At the PBEsol level, the S interstitial at a ⟨100⟩ edge dislocation in Mo (Im-3m) (⟨100⟩(011) slip system, dislocation line along ⟨011⟩, one defect every 8.9 Å along the dislocation) (remark: the same calculation in r2SCAN missed its lab check in other metals) shows a dislocation binding energy Eb (Eb > 0 means attraction) of 6.17 eV.

At the G0W0@ωB97X-D3(BJ)//ωB97X-D3(BJ) level, gaseous Si(SiCl3) (name: (trichlorosilyl)silicon) (remark: not checked against measurements) shows a binding energy of occupied level 13, counted from the highest, with levels of like energy grouped of 18.0 eV, a binding energy of occupied level 14, counted from the highest, with levels of like energy grouped of 18.1 eV, a binding energy of occupied level 15, counted from the highest, with levels of like energy grouped of 25.6 eV and a binding energy of occupied level 16, counted from the highest, with levels of like energy grouped of 26.5 eV.

According to r²SCAN with HSE06 band edges, phosphorus-site bromine (Br_P) in zinc blende GaP has an upper limit of the stable charge-state range of 2 e and a minimum stable charge state of 0.00 e.

At the transition-state theory with Eckart tunneling on r²SCAN-D4//ωB97X-D3(BJ) level, the oxidative addition of SiH2Cl2 to Rh(C2H4)2(acac) in the gas phase, giving RhH(SiHCl2)(C2H4)2(acac) (acac: acetylacetonate) (remark: the same calculation in ωB97M-V missed its lab check on rates; may be far slower at low pressure) shows a log10 rate constant (cm3 molecule-1 s-1, 100 °C, high-P limit) of -16.2, a log10 rate constant (cm3 molecule-1 s-1, 200 °C, high-P limit) of -16.0, a log10 rate constant (cm3 molecule-1 s-1, 300 °C, high-P limit) of -15.9 and a log10 rate constant (cm3 molecule-1 s-1, 400 °C, high-P limit) of -15.8.